First-principles data

When an oxygen monovacancy neighboring substitutional magnesium on the hafnium site in monoclinic HfO<sub>2</sub> in P2<sub>1</sub>/c (charge -1, spin 1/2, on the O site with 3 Hf at a mean 2.08 Å, about C1 symmetry, nucleus: Mg with 6 O at 2.03 to 2.33 Å, part of the defect, 4.15 Å from the atom with the most spin) is calculated with PBEsol on HSE06 geometries (remark: the isotropic part lacks core polarization), the ²⁵Mg Fermi contact term a<sub>iso</sub> is -5.25 MHz and the axial component b of the ²⁵Mg hyperfine tensor (A<sub>∥</sub> = A<sub>iso</sub> + 2b) is -0.48 MHz.
We ran PBEsol on HSE06 geometries on an oxygen–magnesium divacancy in B1 MgO (charge -1, spin 1/2, about C4v symmetry, nucleus: Mg with 5 O at 2.02 to 2.14 Å, 3.12 Å from the atom with the most spin, mean of 4 alike) (remark: the isotropic part lacks core polarization) and found that its ²⁵Mg Fermi contact term a<sub>iso</sub> is -16.6 MHz and its axial component b of the ²⁵Mg hyperfine tensor (A<sub>∥</sub> = A<sub>iso</sub> + 2b) is -1.42 MHz.
We ran HSE06 hybrid DFT on substitutional nitrogen on the oxygen site neighboring substitutional magnesium on the silicon site in alpha-quartz SiO<sub>2</sub> (charge +1, spin 1, about C1 symmetry, nucleus: Mg with 4 O at 1.84 to 2.19 Å, part of the defect, 3.49 Å from the atom with the most spin) (remark: the isotropic part lacks core polarization) and found that its ²⁵Mg Fermi contact term a<sub>iso</sub> is 0.10 MHz and its axial component b of the ²⁵Mg hyperfine tensor (A<sub>∥</sub> = A<sub>iso</sub> + 2b) is -0.10 MHz.